Formula  Case  Functional  Remark  lg of the substrate-to-substrate uptake rate ratio, Pt(111) divided by SiO₂, T = 250 °C  lg of the substrate-to-substrate uptake rate ratio, Pt(111) divided by SiO₂, T = 350 °C
pristine Pt(111) compared to a-SiO₂ with a surface OH density of 4.1 per nm²  initial uptake of (2,4-dimethylpentadienyl)(ethylcyclopentadienyl)ruthenium with no inhibitor, precursor supplied at 10 Pa  transition-state theory on optB88-vdW//r2SCAN+rVV10 (no better than guessing on published processes)  r2SCAN+rVV10 missed its lab check on sticking probabilities; first steps on ideal surfaces, not a film's selectivity; one patch of a glass that a learned potential made; the slab has a lower form; this approach missed its lab check on selectivity; uptake on Pt(111) may be too high; uptake on SiO2 is rough  4.3  3.4